Calculated properties

1. PbY₂O₅ (Pnma), (201) face: DFT-r2SCAN γ_surf 0.83 J/m2
2. SiAs₄Se₈ (F4̄3m), (110) face: r2SCAN+rVV10 (remark: perhaps lowered by a distortion) γ_surf 0.27 J/m2
3. Na₂MgSiTe₄ (I4̄), (301) face: r2SCAN+rVV10 (remark: perhaps lowered by a distortion) γ_surf 0.38 J/m2
4. ω-hafnium, (112̄2) face: DFT-r2SCAN γ_surf 2.00 J/m2
5. Ta₂WC₃ (P6̄m2), (101̄0) face: DFT-r2SCAN γ_surf 2.79 J/m2
6. Os₂TaAl (Fm3̄m), (110) face: r2SCAN+rVV10 γ_surf 3.48 J/m2
7. A15 tantalum metal, (110) face: r2SCAN+rVV10 γ_surf 2.97 J/m2; vs experiment: Ta (bcc, Im-3m): mean surface energy 2.8 J/m²
8. Ta₆MoN₇ (P3₁), (21̄1̄1) face: DFT-r2SCAN γ_surf 3.04 J/m2
9. TiAl₂Si (P4₂/mmc), (112) face: DFT-r2SCAN γ_surf 1.29 J/m2
10. CaBi₄O₉ (P2/c), (010) face: DFT-r2SCAN γ_surf 0.59 J/m2
11. TiTa2C3 (Immm), (010) surface: DFT-r2SCAN γ_surf 1.79 J/m2
12. KSc(CO₃)₂ (R3̄), (101̄7) face: DFT-r2SCAN γ_surf 0.46 J/m2
13. Sc4N3Br (P63/mmc), (0001) surface: DFT-r2SCAN γ_surf 0.30 J/m2
14. Ta₃W₈N₁₈ (Amm2), (100) face: DFT-PBEsol γ_surf 2.18 J/m2
15. InGa4Sb5 (Cmc21), (010) surface: DFT-r2SCAN γ_surf 0.44 J/m2
16. Rb₂GeBr₄ (Pnma), (001) face, terminated at a different atomic plane: DFT-r2SCAN γ_surf 0.12 J/m2
17. Li₂Ba₂AgAsTe₂ (P3̄m1), (011̄3) face: r2SCAN+rVV10 γ_surf 0.52 J/m2
18. FeAl₇Nb₈O₃₂ (Pm), (001) face: DFT-r2SCAN γ_surf 0.86 J/m2
19. H-type lanthanum disilicate (P1̄), (001) face: DFT-r2SCAN γ_surf 0.79 J/m2
20. Ag₁₆PbMg₇Ge₈Se₃₂ (P1), (11̄0) face: DFT-r2SCAN γ_surf 0.38 J/m2
21. Ca₃Al₂Ge₃O₁₂ (Ia3̄d), (110) face: DFT-r2SCAN γ_surf 1.55 J/m2
22. W₂Cr₃Ga (P3̄m1), (101̄0) face: DFT-r2SCAN γ_surf 2.94 J/m2
23. Na₂₃Sb₇S₃₂ (C2), (100) face: DFT-r2SCAN (remark: perhaps lowered by a distortion) γ_surf 0.30 J/m2
24. CaAgPO₄ (Cmcm), (010) face: DFT-r2SCAN γ_surf 0.77 J/m2
25. Sc2Rh3Al9 (C2/c), (010) surface: DFT-r2SCAN γ_surf 1.67 J/m2
26. CaMgS2 (P3m1), (01-11) surface: r2SCAN+rVV10 (remark: may be polar) γ_surf 0.80 J/m2
27. Hg₃As₄O₁₂I₂ (P1̄), (001) face: r2SCAN+rVV10 γ_surf 0.10 J/m2
28. ZnGa₂TeSe₃ (P1), (101) face: r2SCAN+rVV10 γ_surf 0.57 J/m2
29. NiPtSn (P6₃/mmc), (0001) face, NM calculation: DFT-r2SCAN γ_surf 0.89 J/m2
30. Ba₂Ca₃Si₂N₆ (C2/m), (110) face: DFT-r2SCAN γ_surf 0.47 J/m2
31. Cs₂Cu₃Au₃S₄ (P1̄), (001) face: r2SCAN+rVV10 γ_surf 0.29 J/m2
32. SrY₄Si₃O₁₃ (P2₁/m), (112̄) face: DFT-r2SCAN γ_surf 1.35 J/m2